According to PBE0-D3(BJ)//ωB97X-D3(BJ), the gas-phase dissociative ionization e⁻ + AlH2(SiMe3) → AlH2 + SiMe3⁺ + 2 e⁻ (remark: not checked against measurements) has a 0 K thermochemical limit for the reaction of 9.03 eV.

According to harmonic transition-state theory on rev-vdW-DF2, the step from cyclo[CCH2CH2CHCHCH2CH2CH]* and O* (initial state) to cyclo[CCH2CH2CHCHCHCH2CH]* and OH* (final state) on the Rh(211) facet (remark: this method missed its lab check on barriers; a lower path, on which other bonds change too, may exist) has a log10 k_fwd (s⁻¹ per site, unit coverages) at 200 °C of -2.5, a log10 k_fwd (s⁻¹ per site, unit coverages) at 300 °C of 0.1, a log10 k_fwd (s⁻¹ per site, unit coverages) at 400 °C of 1.9 and a log₁₀(k_−1/s⁻¹), reverse step, per site with θ = 1 for each reacting adsorbate, T = 300 °C of -3.6.